Simulation summary

At the rev-vdW-DF2 level, bilayer MoSe2 (0° twist, sliding from AbA BcB to AbA CaC) (with -2% biaxial strain applied, stacking notation starts at the bottom, capitals mark anions) (remark: not checked against measurements; sensitive to the choice of valence shells) shows an interlayer adhesion energy of 22.69 meV/Å², a sliding energy barrier of 15.72 meV per unit cell, an area-normalised energy barrier to interlayer sliding of 1.742 meV/Å² and an interlayer shear strength of 474 MPa.
At the LDA level, bilayer BN (0° twist, sliding from Ab Bc to Ab Ca) (with -2% biaxial strain applied, stacking notation starts at the bottom, capitals mark anions) (remark: not checked against measurements; the LDA lacks long-range dispersion) shows an interlayer adhesion energy of 10.40 meV/Å².